Calculated properties

With DFT (PBEsol), we obtain for the P_Si defect in NiSi2 in Fm-3m (remark: not checked against measurements; the real crystal may never be dilute in its defects) a defect formation energy relative to the lowest-energy P site at the Ni-rich limit where a native defect becomes spontaneous of 0.00 eV, a defect formation energy relative to the lowest-energy P site at the Si-rich limit where a native defect becomes spontaneous of 0.16 eV and a formation energy above that of the most favorable P site, for chemical potentials at the middle of their allowed range of 0.00 eV.
With DFT (PBEsol), we obtain for off-center P on Sc's site in Al3Sc in Pm-3m (remark: not checked against measurements) a defect formation energy relative to the lowest-energy P site at the Al-rich limit where a native defect becomes spontaneous of 0.00 eV, a defect formation energy relative to the lowest-energy P site at the Sc-rich limit where a native defect becomes spontaneous of 3.33 eV and a formation energy above that of the most favorable P site, for chemical potentials at the middle of their allowed range of 1.64 eV.
Calculations on substitutional P (P_Mo) in the off-centre configuration in MoSi2 in I4/mmm with DFT (r2SCAN) (remark: not checked against measurements) yield a defect formation energy relative to the lowest-energy P site at the Mo-rich limit where a native defect becomes spontaneous of 9.19 eV, a defect formation energy relative to the lowest-energy P site at the Si-rich limit where a native defect becomes spontaneous of 0.34 eV and a formation energy above that of the most favorable P site, for chemical potentials at the middle of their allowed range of 4.77 eV.
Calculations on the P_i defect in NbSi2 in P6222 with RPBE (remark: not checked against measurements) yield a defect formation energy relative to the lowest-energy P site at the Nb-rich limit where a native defect becomes spontaneous of 4.25 eV, a defect formation energy relative to the lowest-energy P site at the Si-rich limit where a native defect becomes spontaneous of 2.17 eV and a formation energy above that of the most favorable P site, for chemical potentials at the middle of their allowed range of 3.20 eV.
Calculations on the P_Ni defect in Ni2Si in Pnma (the 4c Ni site whose nearest neighbor is Si at 2.29 Å) with DFT (PBEsol) (remark: not checked against measurements) yield a defect formation energy relative to the lowest-energy P site at the Ni-rich limit where a native defect becomes spontaneous of 3.89 eV, a defect formation energy relative to the lowest-energy P site at the Si-rich limit where a native defect becomes spontaneous of 0.62 eV and a formation energy above that of the most favorable P site, for chemical potentials at the middle of their allowed range of 2.26 eV.
Calculations on the P_Si defect in RhSi in Pnma with RPBE (remark: not checked against measurements) yield a defect formation energy relative to the lowest-energy P site at the Rh-rich limit where a native defect becomes spontaneous of 0.00 eV, a defect formation energy relative to the lowest-energy P site at the Si-rich limit where a native defect becomes spontaneous of 0.00 eV and a formation energy above that of the most favorable P site, for chemical potentials at the middle of their allowed range of 0.00 eV.
With DFT (PBEsol), we obtain for the P_i defect in CoSi in P213 (remark: not checked against measurements; a host atom left its site as it relaxed; may not be converged with the cell's size) a defect formation energy relative to the lowest-energy P site at the Co-rich limit where a native defect becomes spontaneous of 7.31 eV, a defect formation energy relative to the lowest-energy P site at the Si-rich limit where a native defect becomes spontaneous of 5.28 eV and a formation energy above that of the most favorable P site, for chemical potentials at the middle of their allowed range of 6.29 eV.
Calculations on the P_i defect in Au in Fm-3m with DFT (PBEsol) (remark: not checked against measurements; may not be converged with the cell's size) yield a site energy of P relative to its most favourable site, E_f − E_f,min of 1.04 eV.
With DFT (PBEsol), we obtain for substitutional P (P_W) in the off-centre configuration in WSi2 in I4/mmm (remark: not checked against measurements) a defect formation energy relative to the lowest-energy P site at the W-rich limit where a native defect becomes spontaneous of 8.34 eV, a defect formation energy relative to the lowest-energy P site at the Si-rich limit where a native defect becomes spontaneous of 0.45 eV and a formation energy above that of the most favorable P site, for chemical potentials at the middle of their allowed range of 4.40 eV.
With DFT (r2SCAN), we obtain for interstitial P in Nb in Im-3m (remark: not checked against measurements) a site energy of P relative to its most favourable site, E_f − E_f,min of 0.75 eV.